Simulation summary

| crystal | system | theory | remark | ΔM_spin of the FM slab upon adsorption [μB per molecule] |
|---|---|---|---|---|
| pristine Co(0001) | ordered monolayer of the sulfonic acid C8H18O3S (R-SO3H → RSO3* + ½ H2, R = octyl), surface density 4.76 molecules per nm², 1 in each cell | rev-vdW-DF2 | not checked against measurements; uncertain by about 0.2 μB | 0.1 |